diamond-cubic Ge in Fd-3m, Bi on Ge's site next to a vacancy of Ge, at the measured lattice, charge 0, spin 1/2, about Cs symmetry, nucleus: Bi with 3 Ge at 2.76 to 2.77 Å, part of the defect, 3.28 Å from the atom with the most spin
functional: r²SCAN on HSE06 geometries
remark: probably depends on the cell's size; sensitive to the k-mesh; rough, as it's sensitive to the k-mesh; the isotropic part lacks core polarization
isotropic ²⁰⁹Bi hyperfine coupling a: 176 MHz
axial ²⁰⁹Bi hyperfine coupling b (A∥ = a + 2b): 14.1 MHz

diamond cubic Si, Bi_Si, charge 0, spin 1/2, about Td symmetry, nucleus: Bi with 4 Si at 2.63 Å, part of the defect, 2.63 Å from the atom with the most spin
functional: PBEsol on HSE06 geometries
remark: the cell is far too small for this state; the isotropic part lacks core polarization
isotropic ²⁰⁹Bi hyperfine coupling a: 2534 MHz
axial ²⁰⁹Bi hyperfine coupling b (A∥ = a + 2b): 0.00 MHz